Calculations on MoSiC2 (space group R3m) with LAK yield a density of states within about 0.2 eV of the Fermi energy of 0.340 states/eV per atom and a mean carrier speed at the Fermi energy of 3.203 10⁵ m/s.
With r2SCAN, we obtain for B2 ZrRu a density of states within about 0.2 eV of the Fermi energy of 0.254 states/eV per atom, a ħω_p (directional average) of 4.775 eV and an orientation-averaged ρλ product of 17.44 10⁻¹⁶ Ω m².
With PBEsol, we obtain for MgCuBi (space group F-43m, cubic) (in the unit cell of MgCuSn) a density of states within about 0.2 eV of the Fermi energy of 0.167 states/eV per atom and a mean carrier speed at the Fermi energy of 8.057 10⁵ m/s.
With PBE, we obtain for TiNbC2 (space group P-3m1, trigonal) a density of states within about 0.2 eV of the Fermi energy of 0.361 states/eV per atom and a mean carrier speed at the Fermi energy of 4.791 10⁵ m/s.